Compound & System & Functional & Remark & Result \\
\hline
zinc-blende BN & Zn in an interstitial position & DD-RSH-CAM & a lower state may be missing; the guest may have taken a host atom's site; this method missed its lab check & charge-state transition level (2+/0) referenced to the VBM 3.57 eV; charge-state transition level (2+/0) under the CBM 2.97 eV \\
a Si dangling bond (backed by two N and one O) near the interface of Si4O5N2 on Si(001) & 1.9 Å into the amorphous Si4O5N2 from interface 1, total charge 0, reaction: Si• + H2 → Si-H + H & r²SCAN & one path at one site in one model; not checked against measurements & forward reaction barrier 0.62 eV; reverse barrier 0.10 eV; E$_{FS}$ − E$_{IS}$ 0.52 eV \\
HfCp2Me2 adsorbed on amorphous Si2N2O with 1.7 NH2, 3.4 OH and 3.4 NH per nm² & coverage 0.85 × 10¹⁴ cm⁻², molecular state & r²SCAN+rVV10 & one small patch, and a learned potential made the glass; the surface is metastable, as it has a lower form & minimum nonbonded C(ads)···H(surf) distance 2.33 Å; maximum change in Hf–C bond length upon adsorption 0.040 Å \\
Mn at the Σ11 (332)[1-10] symmetric tilt grain boundary in fcc Cu & one solute atom per 1.20 nm² & PBEsol & only its sign in r2SCAN was checked against measurements & Rice-Wang embrittlement energy per solute atom, signed negative for embrittlers and positive for cohesion enhancers, solute at its lowest-energy site on either fracture surface 0.18 eV \\
Si(001) with a nitrided SiO$_{2}$ layer & Si dangling bond (backed by three Si, a model of the Pb1 centre) near the interface, 0.6 Å into the Si from interface 2, Fermi level at the VBM of Si, against H$_{2}$ molecules & r²SCAN & one site in one model; not checked against measurements & formation energy starting from the H-saturated site, charge state q = +1 1.55 eV; formation energy starting from the H-saturated site, charge state q = 0 1.18 eV; formation energy starting from the H-saturated site, charge state q = -1 1.81 eV \\
gaseous Rh(iPr-amd) & name: (N,N'-diisopropylacetamidinato)rhodium & binary-encounter-Bethe (BEB) theory on Hartree-Fock orbitals with an ωB97M-V threshold & not checked against measurements; Hartree-Fock's electronic state may differ from DFT's; a ground state's spin is unsure; spin-contaminated & total EI cross section (8 eV) 0.233 Å²; total EI cross section (10 eV) 0.991 Å²; total EI cross section (12 eV) 2.15 Å²; total EI cross section (15 eV) 4.95 Å²; total EI cross section (20 eV) 11.5 Å²; total EI cross section (30 eV) 21.1 Å² \\
the hcp Ru(0001) / 12.3 Cl atoms per nm² / hcp Ru(0001) junction & listed from the bottom up, close-packed rows parallel & PBEsol + Landauer transport & the same calculation in r2SCAN missed its lab check on sharp joins of pure metals; an idealized interface; tunneling, so only an order of magnitude & specific resistance 198 fΩ m²; R̄ 99.7 %; ballistic Landauer conductance per unit area 0.005028 ×10¹⁵ S/m² \\
atomic O adsorbed on α-quartz SiO2(0001) with 9.7 geminal silanols per nm² & θ = 0.70 nm⁻² & RPA@PBEsol//r²SCAN+rVV10 & not checked against measurements; at best metastable, as a reacted form is lower in r2SCAN+rVV10; a bond of the surface opens & E$_{ads}$ (negative for stable adsorption) -0.73 eV \\